a free-standing (101) film of 8 cation layers cut from polar orthorhombic (Pca21) HfO2, polar axis c, 1×2 cell, with 1 × (OH⁻ added on the positive face and H⁺ added on the negative face) per 73 Å² cell by one-shot HSE06 on r2SCAN+rVV10 orbitals and geometries (remark: not checked against measurements) => energy of the crystal that it was cut from relative to the bulk monoclinic (P21/c) phase 71.9 meV per cation
a-SiO2 with 4.1 surface OH sites per nm², band of the antisymmetric Si-Cl stretch of Cl bonded to Si (mixed with the motion of the slab's own bonds; the higher in wavenumber of 2 such; one mode per cell) at the reacting site after the step O-H* + SiCl4 → O-SiCl3* + HCl, 1.5 nm² cell by rev-vdW-DF2 (remark: such values missed their lab check in r2SCAN+rVV10; one small patch, and a learned potential made the glass; the product may have lower forms; less sure, as it couples to atoms that were held) => harmonic wavenumber 611 cm-1
InEt3 adsorbed on amorphous InGaZnO4 with 6.9 OH per nm², coverage 0.86 per nm², intact by r2SCAN+rVV10 (remark: one small patch, and a learned potential made the glass; the surface is metastable, as it has a lower form) => net Bader charge on the adsorbate -0.05 e, vacuum level shift on adsorption 0.20 eV
Si(100)-(2×1) surface with every surface dimer terminated by one F per atom, etch step (*Ge)(*Si)(*SiF)SiF + HF(g) → (*Ge)(*Si)SiF2 + *SiHF (HF breaking the Si-Si dimer bond; Ge in place of one of the site's Si neighbours), 1.18 nm² cell by RPBE//r2SCAN+rVV10 (remark: not checked against measurements) => adsorption energy before reaction (negative if bound) 0.00 eV, reaction energy (from the separated reactants to the product) -0.91 eV
cubic gallium phosphide, B incorporated on the P sublattice, charge -2, no free-carrier scattering by PBEsol (partly with r2SCAN force constants) + T-matrix and Boltzmann transport (remark: the same calculation in r2SCAN missed its lab check on dopants that give free carriers; the defect's scattering is probably a little low) => lattice thermal conductivity at 300 K (1e17 defects/cm³) 96.9 W/(m K), lattice thermal conductivity at 300 K (1e18 defects/cm³) 96.5 W/(m K), lattice thermal conductivity at 300 K (1e19 defects/cm³) 93.1 W/(m K), lattice thermal conductivity at 300 K (1e20 defects/cm³) 73.2 W/(m K), lattice thermal conductivity at 300 K (1e21 defects/cm³) 38.1 W/(m K)
clean Ru(0001), reaction Ta(NMe2)5 → Ta(NMe2)4* + NMe2* (Ta(NMe2)5 = pentakis(dimethylamido)tantalum) at a full inhibitor layer of (dimethylamino)trimethylsilane (bound by SiMe3(NMe2) → SiC5H14N* + ½ H2; 1.9 per nm²), 1.57 nm² cell by optB88-vdW//r2SCAN+rVV10 (remark: not checked against measurements; the inhibitors move aside, over an unknown barrier) => transition-state energy (relative to the separated reactants) 1.63 eV, activation barrier (from the adsorbed state) 2.45 eV, shift of the transition-state energy by the inhibitor (inhibited less uninhibited surface, each at its best site) 3.18 eV